Calculated properties

- trigonal AuCuMg3PdY3 (No. 143), neutral Y-site vacancy, 27-atom cell, μ_i = μ_i(pure element): r²SCAN+SOC (remark: doubtful: it includes the strain energy of another functional's geometry) E_f 2.79 eV
- monoclinic CaF8Zn3 (No. 8), neutral Zn-site vacancy (site 1 of 3), 36-atom supercell: r²SCAN+D3(BJ)-ATM maximum local spin moment 0.140 Bohr magnetons
- RhAg8 (I4/mmm), (110) surface, 12.0 Å film: rVV10 (remark: doubtful: it includes the strain energy of another functional's geometry) specific surface energy 1.09 J m-2
- orthorhombic BiPtSe (No. 31): r²SCAN volume per atom 23.9 A^3/atom
- hexagonal IrMg3Pt2Y3 (No. 189): LDA (remark: doubtful: it includes the strain energy of another functional's geometry) ΔE_f -0.84 eV atom⁻¹
- cubic BaPdSr3 (No. 221), Rb on the Ba site, 1 in every 8 substituted: r²SCAN DOS near E_F (about ±0.4 eV) 0.831 states/eV per atom
- tetragonal InLu2Ni2 (No. 127), Ga on the In site, 1 in every 6 substituted: r²SCAN+SOC DOS near E_F (about ±0.4 eV) 0.644 states/eV per atom
- Pd2Ag7 (P-31m): PBEsol C44 33.82 GPa, ν_VRH 0.366, isotropic aggregate V_P 4.129 km/s, polycrystalline transverse sound velocity 1.899 km/s, elastic Debye temperature θ_D 252.3 K
- orthorhombic Al3As2P (No. 44), (010) surface, 11.9 Å thick layer: LDA (remark: doubtful: it includes the strain energy of another functional's geometry) specific surface energy 0.92 J m-2
- rhombohedral HgS3Zn2 (No. 146), neutral Hg-site vacancy (site 1 of 2), 24-atom supercell: r²SCAN mean radial displacement of the defect's first coordination shell (positive outward) -0.163 Å, maximum host-atom displacement Δr_max 0.173 Å
- HfPt2S3Se3 (P3m1), neutral S-on-Pt antisite (next to 6 S), 36-atom cell: r²SCAN+D3(BJ) mean radial displacement of the defect's first coordination shell (positive outward) 0.083 Å, maximum host-atom displacement Δr_max 0.090 Å
- hexagonal InPd3 (No. 194), (0001) surface, 9.1 Å thick layer: rVV10 calculated band gap E_g 0.00 eV
- NpOS (P4/nmm), (100) surface, 5.6 Å film: PBEsol specific surface energy 1.09 J m-2
- triclinic Al3InO16W4 (No. 2): r²SCAN ΔE_f -2.42 eV atom⁻¹
- trigonal thallium hexafluorogermanate (No. 164), (11-20) surface, 5.8 Å thick layer: HSE06 E_vac − E_CBM 2.27 eV
- monoclinic AlAs2In3N2 (No. 8), (010) surface, 3.6 Å thick layer: HSE06 calculated minimum direct band gap 2.462 eV